DFT results

CaZn2Cu3 (Cmmm), uniaxially strained by -3% along [100] / PBEsol (remark: doubtful: the k-mesh, or the interpolation on it, may be too coarse) / DOS near E_F (about ±0.2 eV): 0.459 states/eV per atom
simple cubic antimony, P = 3 GPa / LDA / DOS near E_F (about ±0.2 eV): 0.466 states/eV per atom / average Fermi velocity: 16.03 10⁵ m/s
CaReSbBi (I4/mmm) / r²SCAN / DOS near E_F (about ±0.2 eV): 0.614 states/eV per atom
Hf2CSi (Pmmn) / rev-vdW-DF2 / DOS near E_F (about ±0.2 eV): 0.254 states/eV per atom
HgCdSeTe (R3m) / LDA / DOS near E_F (about ±0.2 eV): 0.521 states/eV per atom / average Fermi velocity: 5.429 10⁵ m/s
NbN (Fm-3m), at 10 GPa / revPBE / DOS near E_F (about ±0.2 eV): 0.482 states/eV per atom / average Fermi velocity: 8.365 10⁵ m/s
WCrSb2 (P-6m2), lattice fixed to that of WMoSb2 / PBE / DOS near E_F (about ±0.2 eV): 0.803 states/eV per atom / average Fermi velocity: 2.350 10⁵ m/s / spin polarization near E_F: -4.62 % / largest atomic spin magnetic moment: 2.942 μB
Re2Ag (Cmmm) / TPSS / DOS near E_F (about ±0.2 eV): 0.882 states/eV per atom
α-Ti (P63/mmc) / PBEsol / DOS near E_F (about ±0.2 eV): 1.061 states/eV per atom / average Fermi velocity: 2.756 10⁵ m/s / total energy with respect to the body-centered cubic phase: -104.4 meV atom⁻¹
Pd2MnNiO4 (P2/m) / optB88-vdW / DOS near E_F (about ±0.2 eV): 0.462 states/eV per atom / spin polarization near E_F: -18.18 % / largest atomic spin magnetic moment: 2.560 μB
MoGaAs (I4mm), +1.6% biaxial strain in (110), no Poisson relaxation / LDA / DOS near E_F (about ±0.2 eV): 0.248 states/eV per atom / average Fermi velocity: 3.608 10⁵ m/s / elastic strain energy: 10.10 meV atom⁻¹ / mean in-plane stress σ_∥ (positive = tensile): 6.507 GPa
ScPdZnAl (F-43m) / r²SCAN / DOS near E_F (about ±0.2 eV): 0.397 states/eV per atom / average Fermi velocity: 5.686 10⁵ m/s
Ti4InAlO2 (P-6m2), -1.6% isotropic strain within the (10-10) plane / PBE / DOS near E_F (about ±0.2 eV): 0.620 states/eV per atom / elastic strain energy: 6.008 meV atom⁻¹ / mean in-plane stress σ_∥ (positive = tensile): -4.302 GPa
VSnSe4 (P-3m1), uniaxially strained by +1.5% along [11-20] / PBE+D3(BJ) / DOS near E_F (about ±0.2 eV): 0.442 states/eV per atom / spin polarization near E_F: 69.61 % / largest atomic spin magnetic moment: 1.270 μB / elastic strain energy: 1.033 meV atom⁻¹ / uniaxial normal stress (compression negative): 0.965 GPa
Fe5Ni (R-3m), -0.8% isotropic strain within the (11-20) plane / PBE / DOS near E_F (about ±0.2 eV): 0.957 states/eV per atom / spin polarization near E_F: -51.94 % / largest atomic spin magnetic moment: 2.809 μB / elastic strain energy: 0.658 meV atom⁻¹ / mean in-plane stress σ_∥ (positive = tensile): -0.850 GPa
LaZn (Pm-3m) / PBEsol / DOS near E_F (about ±0.2 eV): 1.009 states/eV per atom / average Fermi velocity: 4.271 10⁵ m/s